Within r²SCAN+SOC, Nb substituting for Hf in HfTi5AlC3 (space group R3m) (1 in 4) (remark: doubtful: it includes the strain energy of another functional's geometry) is found to have a substitution energy of 0.09 eV.

A neutral Al-on-Hf antisite in HfIr4Al3 (space group P4/mmm) (32-atom cell, from the pure elements) was studied in MS0 (remark: doubtful: it includes the strain energy of another functional's geometry), where its formation energy equals 0.59 eV.